DFT results

Crystal  Space group  System  Functional  Result
ThSi2-type barium digermanide(110) surface  -  10.0 Å thick  GGA-PBEsol  mean nearest-neighbour distance 2.754 Å; film thickness t from the outermost nuclear positions 8.358 Å; minimum interatomic distance 2.401 Å
orthorhombic Co$_2$Ni$_2$Cu(001) surface  Immm  18.6 Å thick  GGA-PBEsol  density of states within about 0.2 eV of the Fermi energy 1.154 states/eV per atom; spin polarization P close to the Fermi level -71.21 %; maximum atom-resolved spin moment 1.852 μB
rhombohedral CaMgS$_2$  R$\bar{3}$m  -  WC  calculated electronic band gap 2.65 eV
hexagonal TaWS$_2$Se$_2$  P$\bar{6}$m2  As substitutional on S, 25% As-doped  vdW-DF-cx  density of states within about 0.4 eV of the Fermi energy 0.426 states/eV per atom